First-principles data

Task: estimate the TASK on r2SCAN geometries result for hexagonal GaN (P63mc) with Mg substituting for 2.78% of the Ga atoms (1.2×10²¹ cm⁻³) (periodic charge-neutral doping, pristine r2SCAN lattice constants, SOC not included) (remark: not checked against measurements).
Answer: Fermi-surface band velocity as a fraction of the undoped band's, corrected for folding by the dopant superlattice 0.90, Fermi-surface spectral weight of the unfolded band 82 %, Mg contribution to the band at the Fermi level 0.8 % and Fermi-surface band character from the original atom on the dopant site, before substitution 0.6 %

Q: What does DD-RSH-CAM give for gold on the aluminum site in rhombohedral LaAlO<sub>3</sub> (remark: this charge state isn't settled)?
A: The d<sub>min</sub>(Au–O), q = +2 is 1.94 Å, the distance of the Au atom from the lattice site, charge +2 is 0.00 Å, the d<sub>min</sub>(Au–O), q = +1 is 1.96 Å, the distance of the Au atom from the lattice site, charge +1 is 0.00 Å, the d<sub>min</sub>(Au–O), q = 0 is 2.08 Å and the distance of the Au atom from the lattice site, charge 0 is 0.00 Å.